According to PBE0-D3(BJ), gaseous AlMe3(NH3) has a Al-C distance (centre to ligand) of 1.980 Å, a Al-N distance (centre to ligand) of 2.078 Å, an intrinsic atomic orbital charge on the central Al of 1.08 e and a Bader charge on the central Al of 2.35 e.
At the PBE0-D3(BJ) level, gaseous Al(CH3CH(CH2)CH3)2(iPr-amd) (iPr-amd: N,N'-diisopropylacetamidinate) shows a Al-C distance (centre to ligand) of 1.976 Å, a Al-N distance (centre to ligand) of 1.94 Å, an intrinsic atomic orbital charge on the central Al of 1.06 e and a Bader charge on the central Al of 2.38 e.
At the ωB97X-D3(BJ) level, the gas-phase protolysis AlH(CH3)2 + HCl → AlH(CH3)Cl + CH4 shows a Al-C distance (reacting bond in the first reactant) of 1.95 Å, a Al-C Mayer bond order (reacting bond in the first reactant) of 1.06, a Hirshfeld charge on the Al in the first reactant of 0.55 e, a H-Cl distance (reacting bond in the second reactant) of 1.28 Å and a H-Cl Mayer bond order (reacting bond in the second reactant) of 0.99.
According to ωB97X-D3(BJ), the post-reactive complex for Al(CH3)2Cl + Si2H6 → AlH(CH3)Cl + CH3SiH2SiH3 (ligand exchange, gas phase) (multiplicity: singlet) has a Al-C distance (bond that the reaction breaks) of 3.96 Å, a Al-C Mayer bond order (bond that the reaction breaks) of 0.00, a Si-H distance (bond that the reaction breaks) of 3.72 Å, a Si-H Mayer bond order (bond that the reaction breaks) of 0.00, a Al-H distance (bond that the reaction forms) of 1.58 Å and a Al-H Mayer bond order (bond that the reaction forms) of 0.96.
At the PBE0-D3(BJ) level, gaseous [AlMe2(NEtMe)]2 shows a Al-C distance (centre to ligand) of 1.966 Å, a shortest Al-N distance (centre to ligand) of 1.972 Å, a longest Al-N distance (centre to ligand) of 1.977 Å, an intrinsic atomic orbital charge on the central Al of 1.08 e, a Bader charge on the central Al of 2.38 e and a distance between the two central atoms of 2.783 Å.
At the ωB97X-D3(BJ) level, gaseous AlMe2(NHMe) (name: dimethyl(methylamido)aluminium) shows a Al-C distance (center to ligand) of 1.954 Å, a Al-N distance of 1.777 Å, a C-Al-C angle of 124 degrees and a C-Al-N angle of 118 degrees.
At the ωB97X-D3(BJ) level, gaseous Al(CF3)3 (name: tris(trifluoromethyl)aluminium) shows a Al-C distance (center to ligand) of 2.009 Å, a smallest C-Al-C angle of 119 degrees and a largest C-Al-C angle of 121 degrees.
At the ωB97X-D3(BJ) level, gaseous AlMe(NH2)⁻ (singlet, anion of: amido(methyl)aluminium) shows a Al-C distance of 2.053 Å, a Al-N distance of 1.853 Å and a C-Al-N angle of 98 degrees.
According to ωB97X-D3(BJ), the reactant complex of the gas-phase ligand exchange Ni(CH2CHCH2)Cp + AlCl3 → NiCpCl + Al(CH2CHCH2)Cl2 (multiplicity: singlet) (remark: spin-contaminated) has a Al-C distance (bond that the reaction forms) of 3.20 Å and a Al-C Mayer bond order (bond that the reaction forms) of 0.02.
According to ωB97X-D3(BJ), the post-reactive complex for Rh(CH2CHCH2)3 + AlH3 → RhH(CH2CHCH2)2 + AlH2(CH2CHCH2) (ligand exchange, gas phase) (multiplicity: singlet) has a Al-C distance (bond that the reaction forms) of 1.97 Å and a Al-C Mayer bond order (bond that the reaction forms) of 1.17.
At the ωB97X-D3(BJ) level, gaseous AlMe2(OPh)⁻ (doublet, anion of: dimethyl(phenoxo)aluminium) shows a Al-C distance (center to ligand) of 2.006 Å, a Al-O distance of 1.816 Å, a C-Al-C angle of 112 degrees, a smallest C-Al-O angle of 104 degrees and a largest C-Al-O angle of 109 degrees.
According to ωB97X-D3(BJ), an intermediate in the gas-phase ligand-exchange reaction Ga(CH3)3 + AlCl3 → Ga(CH3)2Cl + Al(CH3)Cl2 (on the singlet surface, new bonds made with the old ones still present) has a Al-C distance (bond that the reaction forms) of 2.05 Å and a Al-C Mayer bond order (bond that the reaction forms) of 0.75.
At the PBE0-D3(BJ) level, gaseous Al(CH3CH(CH2)CH3)I2 shows a Al-C distance (centre to ligand) of 1.945 Å, a Al-I distance (centre to ligand) of 2.472 Å, an intrinsic atomic orbital charge on the central Al of 0.69 e and a Bader charge on the central Al of 2.18 e.
At the ωB97X-D3(BJ) level, the gas-phase silylation Al(CH3)2Cl + Si2H6 → Al(SiH3)(CH3)Cl + SiH3CH3 shows a Al-C distance (reacting bond in the first reactant) of 1.94 Å, a Al-C Mayer bond order (reacting bond in the first reactant) of 1.10, a Hirshfeld charge on the Al in the first reactant of 0.58 e, a Si-Si distance (reacting bond in the second reactant) of 2.33 Å, a Si-Si Mayer bond order (reacting bond in the second reactant) of 0.95 and a Hirshfeld charge on the Si at the reaction site in the second reactant of 0.2 e.
At the PBE0-D3(BJ) level, gaseous AlMeCl2(SMe2) shows a Al-C distance (centre to ligand) of 1.941 Å, a Al-Cl distance (centre to ligand) of 2.142 Å, a Al-S distance (centre to ligand) of 2.427 Å, an intrinsic atomic orbital charge on the central Al of 0.91 e and a Bader charge on the central Al of 2.37 e.
According to ωB97X-D3(BJ), the Rh(CH2CHCH2)3 + Al(C2H5)3 → Rh(CH2CHCH2)2(C2H5) + Al(CH2CHCH2)(C2H5)2 TS (ligand exchange, gas phase) (elementary reaction 1 of 2 in the spin-singlet route) has a Al-C distance (bond that the reaction forms) of 2.10 Å and a Al-C Mayer bond order (bond that the reaction forms) of 0.84.